ZrSn4S6Se4 (P3m1, trigonal), P(S) (site 4 of 6), 1 of 18 replaced | r²SCAN+D3(BJ) | calculated largest spacing between adjacent energy levels near the Fermi level: 0.531 eV | calculated E_gap (HOMO-LUMO): 0.531 eV
KCa2BiO5 (Immm, orthorhombic) | MACE-MPA-0 (machine-learned potential) | volume: 16.2 Å³ per atom
SnGe2Se2Te (Cmc21, orthorhombic) | PBEsol | ΔE_f: -0.20 eV/atom
SrLa2 (I4/mmm) | MACE-MPA-0 (machine-learned potential) (remark: without LO-TO splitting) | highest optical phonon frequency at Γ: 101 cm^-1